First-principles data

crystal	symmetry	case	method	remark	density of states within about 0.2 eV of the Fermi level [states/eV per atom]	spin polarisation near the Fermi level [%]
Ce1 S1	Fm-3m	fixed LaS cell	DFT (LDA)	doubtful	3.068	43.94